Simulation summary

| crystal | symmetry | case | method | remark | result | measured |
|---|---|---|---|---|---|---|
| MgPb$_{3}$S$_{4}$ | C2/m | - | PET-OMat-S (machine-learned potential) | - | Voigt–Reuss–Hill shear modulus 27.02 GPa; Young's modulus (Voigt–Reuss–Hill average) 68.38 GPa; Hill-averaged Poisson ratio 0.265; v$_{L}$ (polycrystal) 3.616 km/s; transverse wave speed c$_{T}$ in a polycrystalline solid 2.044 km/s; Debye temperature derived from elastic moduli 232.0 K | - |
| Co$_{4}$RhNiAl$_{6}$ | Imm2 | - | HSE06 | - | net magnetization 0.29 μB/atom | - |
| Rb$_{2}$Pt$_{4}$SeS$_{5}$ | Cm | - | PBEsol | doubtful: two programs disagree under PBEsol | orientationally averaged effective hole mass (harmonic average) 2.040 m₀ | - |
| Ti3NbMo4 | P4/mmm | - | PET-OMat-S (machine-learned potential) | without LO-TO splitting | maximum zone-center phonon frequency (no LO-TO splitting) 263 cm⁻¹ | - |
| HfO$_{2}$ | P4$_{2}$/nmc | - | r2SCAN | doubtful: the result may have an error that comes from the set-up or the analysis | electron effective mass m* 0.86 m₀ | - |
| Pd2AgSn | P4/mmm | - | LDA | - | DOS near E$_{F}$ (about ±0.2 eV) 0.560 states/eV per atom; ⟨v$_{F}$⟩ 5.091 10⁵ m/s | - |
| FeNi$_{5}$ | P-62m | - | SevenNet-0 (machine-learned potential) | - | single-crystal elastic constant C44 61.23 GPa; Hill-averaged Poisson ratio 0.329; v$_{L}$ (polycrystal) 5.536 km/s; transverse wave speed c$_{T}$ in a polycrystalline solid 2.793 km/s; Debye temperature derived from elastic moduli 421.1 K | - |
| Co$_{3}$Pt$_{2}$Fe$_{3}$ | R-3m | - | r2SCAN | - | net magnetization 1.99 μB/atom | - |
| CrHfF$_{6}$ | I4/mmm | antiferromagnetic order between adjacent (110) planes | PBEsol | - | volume per atom 16.9 Å³ per atom | - |
| Ta$_{6}$FeP$_{2}$ | P-62m | shear strain of +3.38% between the [1-100] and [11-20] directions | r2SCAN+SOC | - | DOS near E$_{F}$ (about ±0.2 eV) 0.636 states/eV per atom; E$_{strained}$ − E$_{unstrained}$ 5.722 meV atom⁻¹; shear stress 3.517 GPa | - |
| Sr$_{2}$MnReO$_{6}$ | Fm-3m | - | r2SCAN | doubtful | E$_{f}$ -2.49 eV atom⁻¹ | - |
| MgGeP$_{2}$ | I-42d | under biaxial strain of +3% in the (001) plane, other dimensions fixed | SCAN | - | orientationally averaged effective hole mass (harmonic average) 0.281 m₀; E$_{strained}$ − E$_{unstrained}$ 19.17 meV atom⁻¹; mean in-plane stress σ$_{∥}$ (positive = tensile) 4.402 GPa | - |
| ZnIn2Se4 | R3m | - | vdW-DF2 | - | computed bandgap 0.00 eV | ZnIn2Se4 (phase not stated): band gap = 1.82 eV (one of three discrepant reported values) |
| PbCd2S3 | P3m1 | - | HSE06 | - | computed bandgap 2.26 eV | - |
| TiRhCoGe | R3m | under biaxial strain of -1.6% in the (0001) plane | PBEsol | - | lattice parameter along the a axis 4.140 Å; c 10.42 Å; density 9.098 g/cm^3; average nearest-neighbor distance 2.539 Å; minimum distance from Co to its nearest neighbors 2.536 Å; longest Co bond length in the first coordination shell 2.625 Å | - |
| ordered Ti$_{0.5}$Zr$_{0.5}$O$_{2}$ | C2/m | [001] axis strained uniaxially by +3% | PBEsol | - | orientationally averaged effective hole mass (harmonic average) 2.210 m₀; median optical transition energy 6.613 eV; E$_{strained}$ − E$_{unstrained}$ 5.887 meV atom⁻¹; axial stress under uniaxial loading (tensile positive) 4.884 GPa | - |
| LiTaO$_{2}$ | P6$_{3}$/mmc | - | r2SCAN | - | electron effective mass m* 1.63 m₀ | - |
| Cd$_{2}$Be$_{2}$SeTe$_{3}$ | P3m1 | - | PBEsol | - | Debye temperature derived from elastic moduli 213.3 K | - |
| Nb$_{2}$Ni$_{3}$Co | R-3m | - | MACE-MPA-0 (machine-learned potential) | - | volume per atom 13.0 Å³ per atom | - |
| C$_{48}$H$_{26}$N$_{20}$ | P-1 | under 4.5 GPa | rVV10 | doubtful: the gap is so narrow that the bands may be crossed or inverted | computed bandgap 0.06 eV | - |
| ScCuOS | R-3m | - | SevenNet-0 (machine-learned potential) | - | lowest ω$_{opt}$(Γ) (< 0 if imaginary) 93.03 cm⁻¹ | - |
| Mn$_{2}$RhN | P-6m2 | - | r2SCAN | doubtful: a missing or small moment may come from starting with too little spin, or none | DOS near E$_{F}$ (about ±0.2 eV) 1.129 states/eV per atom; ⟨v$_{F}$⟩ 2.744 10⁵ m/s | - |
| Hf4Co | Ibam | - | PBEsol | - | DOS near E$_{F}$ (about ±0.2 eV) 1.134 states/eV per atom | - |
| Rb2SrSn2S4 | C2/m | - | r2SCAN | - | E$_{f}$ -1.26 eV atom⁻¹ | - |